Computed values

individual Mo atom on the (100) surface of Rh; r²SCAN+rVV10 (remark: this method missed its lab check on barriers; the program warned about an electronic state); ΔE_hop, easy direction 1.274 eV; activation energy for adatom exchange with a surface atom 0.941 eV
single W atom adsorbed on the Mo(110) surface at a biaxial tensile strain of 3%; r²SCAN+rVV10 (remark: not checked against measurements); ΔE_hop, easy direction 0.742 eV
individual F atom on the (111) surface of Ir; RPBE (remark: the same calculation in r2SCAN+rVV10 missed its lab check on barriers); ΔE_hop, easy direction 0.344 eV
one Al atom adsorbed on Si(111) with each topmost Si atom capped by a single Cl; rev-vdW-DF2 (remark: the same calculation in r2SCAN+rVV10 missed its lab check on barriers); ΔE_hop, easy direction 0.134 eV